First-principles data

1. Y3PtAl3Si2 (No. 189): SevenNet-0 (machine-learned potential) minimum optical phonon frequency ω_min at the Γ point (imaginary modes negative) 60.56 cm^-1
2. Zn2PdNi (P4/mmm): HISS minimum optical phonon frequency ω_min at the Γ point (imaginary modes negative) 122.0 cm^-1
3. GeI2 (germanium diiodide) (No. 166): r²SCAN+rVV10 minimum optical phonon frequency ω_min at the Γ point (imaginary modes negative) 58.68 cm^-1
4. Sc5BN6 (P2/m): PBEsol minimum optical phonon frequency ω_min at the Γ point (imaginary modes negative) -615.7 cm^-1
5. Fe3Ge (Pm-3m): PBEsol minimum optical phonon frequency ω_min at the Γ point (imaginary modes negative) 173.9 cm^-1
6. Li2SnO3 (lithium stannate) (No. 65), +1.2% [100] uniaxial strain: rigid-ion Morse (force field) minimum optical phonon frequency ω_min at the Γ point (imaginary modes negative) 190.4 cm^-1
7. YSeI (Pmmn), -1% biaxial strain in the (001) plane: LDA minimum optical phonon frequency ω_min at the Γ point (imaginary modes negative) 37.27 cm^-1
8. Rh7Ga (No. 225), at the lattice parameters of Co7Ga: HSE06 minimum optical phonon frequency ω_min at the Γ point (imaginary modes negative) 156.4 cm^-1
9. PdAuCuSn2 (No. 156): r2SCAN minimum optical phonon frequency ω_min at the Γ point (imaginary modes negative) 32.23 cm^-1
10. V5Fe (No. 123), at the lattice parameters of Ta5Fe: r2SCAN (remark: doubtful) minimum optical phonon frequency ω_min at the Γ point (imaginary modes negative) 55.08 cm^-1
11. Bi2Se2IBr (No. 6), +0.8% [001] uniaxial strain: rVV10 minimum optical phonon frequency ω_min at the Γ point (imaginary modes negative) 37.50 cm^-1
12. TiIrGa5 (No. 123): PET-OMat-S (machine-learned potential) minimum optical phonon frequency ω_min at the Γ point (imaginary modes negative) 89.47 cm^-1